compound; space group; system; functional; remark; result
rock-salt YS; Fm3̄m; (001) face, 13.6 Å thick; DFT (PBEsol); -; electronic DOS in a window of about ±0.2 eV centered on the Fermi energy 0.396 states/eV per atom
W7Mo5; C2/m; (100) surface, 20.0 Å film; HSE06 hybrid DFT; -; electronic DOS in a window of about ±0.2 eV centered on the Fermi energy 0.429 states/eV per atom
Nb₂Co₃Sn; -; (101̄0)-cut slab, ~9 Å thick, indexed on the ordered crystal's axes; r2SCAN meta-GGA; -; electronic DOS in a window of about ±0.2 eV centered on the Fermi energy 1.141 states/eV per atom
TiZnBi; I4/mmm; -; DFT-LDA; -; electronic DOS in a window of about ±0.2 eV centered on the Fermi energy 0.692 states/eV per atom
In₂GaTe₃; I4/mmm; -; TM; -; electronic DOS in a window of about ±0.2 eV centered on the Fermi energy 0.453 states/eV per atom
Y₃Cu₂Al; P4/mmm; (110) face, 9.7 Å thick; DFT (PBEsol); -; electronic DOS in a window of about ±0.2 eV centered on the Fermi energy 0.908 states/eV per atom
Pt₂Se₃Te; P2₁/m; nanosheet, 2-layer slab; DFT-LDA; -; electronic DOS in a window of about ±0.2 eV centered on the Fermi energy 0.276 states/eV per atom
VNiGa; P6̄m2; -; r2SCAN meta-GGA; -; "electronic DOS in a window of about ±0.2 eV centered on the Fermi energy 0.984 states/eV per atom; average electron speed at the Fermi level 1.836 10⁵ m/s"
NbWGe₄; C2/m; (110) face, 9.3 Å thick; SCAN; -; electronic DOS in a window of about ±0.2 eV centered on the Fermi energy 0.509 states/eV per atom
Ag; Fm3̄m; (311) face, 4.9 Å thick; mBEEF; -; electronic DOS in a window of about ±0.2 eV centered on the Fermi energy 0.298 states/eV per atom
Ca6Pd5Ag; -; (010) film, about 15 Å thick ({110} on the underlying cubic axes), with Sr for the outermost Ca; r2SCAN meta-GGA; -; electronic DOS in a window of about ±0.2 eV centered on the Fermi energy 0.293 states/eV per atom
RhAl₈; I4/mmm; (100) face, 16.8 Å thick; r²SCAN+SOC; -; electronic DOS in a window of about ±0.2 eV centered on the Fermi energy 0.430 states/eV per atom
TaNi₄Ga; C2/m; -; r²SCAN+rVV10; -; electronic DOS in a window of about ±0.2 eV centered on the Fermi energy 0.514 states/eV per atom
Mg₈Ag₆Sn; R3̄; (112̄0) face, 8.0 Å thick; DFT-LDA; doubtful; electronic DOS in a window of about ±0.2 eV centered on the Fermi energy 0.342 states/eV per atom
Fe₄ZnGa; C2/m; (100) face, 14.0 Å thick; DFT (PBEsol); -; "electronic DOS in a window of about ±0.2 eV centered on the Fermi energy 0.685 states/eV per atom; spin polarization around the Fermi energy -20.14 %; maximum site-projected spin moment 2.563 μB"
ScAgCuIn; F4̄3m; -; MGGAC; -; "electronic DOS in a window of about ±0.2 eV centered on the Fermi energy 0.357 states/eV per atom; average electron speed at the Fermi level 6.139 10⁵ m/s"